Ti$_{3}$Sn$_{2}$O$_{10}$ [Pbcn, No. 60] | DFT-r2SCAN | net magnetization: 0.00 μB/atom
Bi$_{4}$GeO$_{7}$Te [Pmc2$_{1}$, No. 26] | DFT-r2SCAN | ΔH$_{f}$: -1.30 eV atom⁻¹
Zr$_{2}$TiO$_{6}$ [Pbcn, No. 60] | r2SCAN, of the electrons alone, at long wavelengths | optical anisotropy Δn: 0.171 | refractive index (RI): 2.328
Mn$_{2}$Al$_{3}$ [P4$_{1}$32, No. 213] | Meep, on r2SCAN | contrast for dense lines and spaces on the mask: 91.7 % | mask-induced best-focus difference between two pitches: 11.4 nm
HgGa$_{2}$S$_{2}$ [P-3m1, No. 164] | r2SCAN+rVV10 | density: 5.85 g cm⁻³ | E$_{hull}$ (compound itself excluded from the hull): 74 meV atom⁻¹ | atomisation energy per atom: 3.14 eV atom⁻¹
TaMo$_{3}$ [Immm, No. 71], (110) slab | DFT-r2SCAN | specific surface energy: 3.24 J/m2
TiPdSn [P6$_{3}$mc, No. 186] | DFT-r2SCAN | cell volume per atom: 19.5 Å3/atom
SrY$_{2}$Te$_{3}$ [P6$_{3}$/mmc, No. 194] | DFT-r2SCAN | v$_{F}$ (rms): 4.74 10⁵ m/s | Drude plasma frequency for E ∥ a: 3.50 eV | ω$_{p}$,b: 3.50 eV | c-axis plasma frequency: 1.95 eV
KBaBiCdO$_{6}$ [F-43m, No. 216] | r2SCAN+rVV10 | net magnetization: 0.19 μB/atom
LiAlGeSi$_{6}$As$_{2}$ [P3m1, No. 156] | DFT-r2SCAN | cell volume per atom: 21.0 Å3/atom
Cd$_{3}$SiAs$_{6}$ [Pnn2, No. 34] | DFT-HSE06 | calculated minimum direct band gap: 1.25 eV
BiV$_{2}$SbO$_{8}$ [C2, No. 5] | DD-r2SCANH with spin-orbit coupling | calculated E$_{g}$: 4.31 eV
MoTc$_{6}$Co [P-6m2, No. 187] | DFT-r2SCAN | density: 11.06 g cm⁻³ | atomisation energy per atom: 5.89 eV atom⁻¹ | density of states at the Fermi level: 0.961 per eV per atom
Li3AgIn4Se4S4 [R3m] | r2SCAN+rVV10 | density: 5.32 g cm⁻³ | E$_{hull}$ (compound itself excluded from the hull): 34 meV atom⁻¹ | atomisation energy per atom: 3.52 eV atom⁻¹
PbPtSe$_{3}$ [Cmcm, No. 63] | r2SCAN+rVV10 | density: 9.21 g cm⁻³ | E$_{hull}$ (compound itself excluded from the hull): 129 meV atom⁻¹ | atomisation energy per atom: 3.87 eV atom⁻¹ | density of states at the Fermi level: 0.31 per eV per atom
BeSiP2 [P-4m2], (112) surface | DFT-r2SCAN | specific surface energy: 1.21 J/m2
BaFe$_{2}$O$_{4}$ [P2$_{1}$, No. 4] | Slack's formula on r2SCAN+U's elastic constants | lattice thermal conductivity at 300 K from the Slack model: 1.2 W m-1 K-1
NaBO$_{2}$ [R-3c, No. 167] | DFT-r2SCAN | E$_{hull}$ (compound itself excluded from the hull): -27 meV atom⁻¹
Ba$_{3}$SnTe$_{4}$Br$_{2}$ [Cmc2$_{1}$, No. 36] | DFT-r2SCAN | cell volume per atom: 42.6 Å3/atom
K$_{2}$NaAlH$_{6}$ [Fm-3m, No. 225] | DFT-HSE06 | calculated minimum direct band gap: 4.01 eV
Ta$_{3}$B$_{4}$ [Immm, No. 71], spin-orbit: if heavy | the bands' velocities (r2SCAN, with PBEsol's spin-orbit correction) | plasma energy ħω_p calculated with r2SCAN, including any SOC shift: 5.77 eV
NaDyF$_{4}$ [Pnma, No. 62] | Boltzmann equation in r2SCAN | off-diagonal fraction κ$_{OD}$/κ$_{L}$ at 300 K (BTE, r2SCAN): 22.00 % | max-to-min anisotropy ratio of the phonon thermal conductivity at 300 K from r²SCAN BTE calculations: 2.42 | lattice thermal conductivity along the least conductive direction at 300 K (BTE, r2SCAN): 1.25 W m-1 K-1 | mode-averaged phonon linewidth normalized by frequency at 300 K with the r2SCAN meta-GGA: 5.2 % | r²SCAN-calculated mean κ$_{ph}$ at 300 K: 2.05 W m-1 K-1
CdBe$_{3}$Te$_{4}$ [I-42m, No. 121], (102) slab | DFT-r2SCAN | ionisation energy: 5.55 eV
Zn$_{2}$PdV$_{2}$O$_{8}$ [P-1, No. 2] | DFT-r2SCAN | density: 4.78 g cm⁻³ | E$_{hull}$ (compound itself excluded from the hull): 22 meV atom⁻¹ | atomisation energy per atom: 4.96 eV atom⁻¹